First-principles data

## SnPbGe2Se4 in Pm
rVV10 results
cell volume per atom: 27.5 Å³ per atom

## Al3GaN4 in Pm-3m
MACE-MPA-0 (machine-learned potential) results
cell volume per atom: 8.7 Å³ per atom